Simulation summary

| formula | space group | system | functional | total spin moment m_s of the cell [μB] | largest single-site spin moment (m_max) [μB] |
|---|---|---|---|---|---|
| tetragonal LaVO4 | I41/amd, No. 141 | substitutional strontium on the lanthanum site, 1 out of 6 | mBEEF | 1 | 0.073 |